First-principles data

Compound	Case	Functional	Remark	Core-level W 4f7/2 binding energy (from the Fermi level, calibrated to one measured line) [eV]	Core-level W 4f7/2 binding-energy shift (relative to the substrate's own line) [eV]	Initial-state part of the W 4f7/2 shift (relative to the substrate's own line) [eV]	Final-state (screening) part of the W 4f7/2 shift (relative to the substrate's own line) [eV]
pristine W(110)	surface W atom (bonded to H and 10 W; level with the adsorbate-free surface's top heavy atom) beside intact adsorbed SiMe3(NHSiMe3), coverage 0.88 per nm²	r2SCAN ΔSCF on r2SCAN+rVV10 geometries	its lab check passed, but had no case like this; at best metastable, as a reacted form is lower	31.15	-0.24	-0.07	-0.17